We ran DFT-r2SCAN on Pt on Si's site near the interface of SiO2 on Si0.75Ge0.25(001) strained to Si (Si0.75Ge0.25 side of interface 1, d = 3.4 Å) (remark: one site in one model; shallow levels aren't counted) and found that its equilibrium trap charge state with the Fermi level at Ev of Si0.75Ge0.25 is 0.00 e and its equilibrium charge state with EF at the conduction band edge of Si0.75Ge0.25 is -1 e.
We ran TASK on Ti_Si + H near the HfO2/SiO2/Si0.75Ge0.25(001) interface, Si0.75Ge0.25 pseudomorphically strained to Si (3.2 Å inside Si0.75Ge0.25 from interface 1, the top Si0.75Ge0.25 (001) surface capped by SiO2) (remark: one site in one model; shallow levels aren't counted; the passivant doesn't stay bonded at the defect; includes a wider rearrangement of the stack) and found that its equilibrium trap charge state with the Fermi level at Ev of Si0.75Ge0.25 is 1 e and its equilibrium charge state with EF at the conduction band edge of Si0.75Ge0.25 is -1 e.
We ran HISS on In on Si's site near the interface of pseudomorphic Si0.75Ge0.25 on Si(001) (Si0.75Ge0.25 side of interface 1, d = 3.4 Å) (remark: one site in one model; shallow levels aren't counted) and found that its equilibrium trap charge state with the Fermi level at Ev of Si0.75Ge0.25 is 0.00 e and its equilibrium charge state with EF at the conduction band edge of Si0.75Ge0.25 is -1 e.